DFT results

Task: estimate the DFT-r2SCAN result for CsMg4SbBi2 in P4/mmm.
Answer: cell length a 4.786 Å, lattice parameter c 11.60 Å, ρ 4.810 g/cm^3 and ⟨dNN⟩ 3.058 Å